Q: What does r2SCAN+rVV10 give for a free-standing (010) film of 6 cation layers cut from polar orthorhombic (Pca21) Hf0.5Zr0.5O2 (polar axis c, Hf and Zr in alternate planes, with 1 × (O added as a peroxide) on each face per 27 Å² cell) (remark: not checked against measurements)?
A: The mean bond length of O bound to 2 cations (at the face with the higher vacuum level) is 2.03 Å, the mean Bader charge of O bound to 2 cations (at the face with the higher vacuum level) is -1.25 e, the mean bond length of O bound to 3 cations (at the face with the higher vacuum level) is 2.12 Å, the mean Bader charge of O bound to 3 cations (at the face with the higher vacuum level) is -1.32 e, the mean bond length of O bound to 4 cations (at the face with the higher vacuum level) is 2.21 Å and the mean Bader charge of O bound to 4 cations (at the face with the higher vacuum level) is -1.34 e.

Q: What does r2SCAN+rVV10 give for a slab model of the monoclinic ZrO2 (001) surface (P21/c, free-standing, 7 cation layers) (clean surface) (remark: not checked against measurements)?
A: The mean bond length of O bound to 2 cations (at the surface) is 2.04 Å, the mean Bader charge of O bound to 2 cations (at the surface) is -1.28 e, the mean bond length of O bound to 3 cations (at the surface) is 2.07 Å, the mean Bader charge of O bound to 3 cations (at the surface) is -1.29 e, the mean bond length of O bound to 4 cations (at the surface) is 2.26 Å and the mean Bader charge of O bound to 4 cations (at the surface) is -1.38 e.

Q: What does r2SCAN+rVV10 give for a slab model of the monoclinic HfO2 (110) surface (P21/c, free-standing, 8 cation layers) (pristine surfaces, ε_biaxial = +1.5%) (remark: not checked against measurements)?
A: The mean bond length of O bound to 2 cations (at the surface) is 1.98 Å, the mean Bader charge of O bound to 2 cations (at the surface) is -1.25 e, the mean bond length of O bound to 3 cations (at the surface) is 2.11 Å and the mean Bader charge of O bound to 3 cations (at the surface) is -1.31 e.

Task: estimate the r2SCAN+rVV10 result for a free-standing (101) film of 6 cation layers cut from rutile (P42/mnm) TiO2 (2×1 cell, with 5 H2O taken up on each face per 50 Å² cell) (remark: not checked against measurements; some molecules are loosely bound and turn easily; sensitive to the arrangement of H).
Answer: mean bond length of O bound to 2 cations (at the face with the lower vacuum level) 1.86 Å, mean Bader charge of O bound to 2 cations (at the face with the lower vacuum level) -1.14 e, mean bond length of O bound to 3 cations (at the face with the lower vacuum level) 1.98 Å, mean Bader charge of O bound to 3 cations (at the face with the lower vacuum level) -1.19 e, mean bond length of OH bound to 1 cation (at the face with the lower vacuum level) 1.99 Å and mean Bader charge of OH bound to 1 cation (at the face with the lower vacuum level) -0.64 e